Calculated properties

1. a-SiO2 slab with 4.1 surface OH per nm², reaction O-H* + MoOF4 → O-MoOF3* + HF at a full inhibitor layer of acetic acid (bound by AcOH + OH* → C2H3O2* + H2O; 3.4 per nm²), less one molecule per cell,, 1.45 nm² cell: r²SCAN+rVV10 (remark: one patch of a glass that a learned potential made; the slab has a lower form) length of the reacting H–F bond in the transition-state structure 1.18 angstrom, length of the reacting Mo–O bond in the transition-state structure 2.05 angstrom, length of the reacting O–H bond in the transition-state structure 1.19 angstrom, length of the reacting Mo–F bond in the transition-state structure 2.17 angstrom
2. a-Al2O3 slab with 7.2 surface OH per nm², reaction O-H* + MoOF4 → O-MoOF3* + HF at a full inhibitor layer of (dimethylamino)trimethylsilane (bound by SiMe3(NMe2) + H* → SiC3H9* + C2H7N; 2.7 per nm²), 1.11 nm² cell: r²SCAN+rVV10 (remark: one patch of a glass that a learned potential made; the slab has a lower form) length of the reacting H–F bond in the transition-state structure 1.19 angstrom, length of the reacting Mo–O bond in the transition-state structure 1.93 angstrom, length of the reacting O–H bond in the transition-state structure 1.18 angstrom, length of the reacting Mo–F bond in the transition-state structure 2.29 angstrom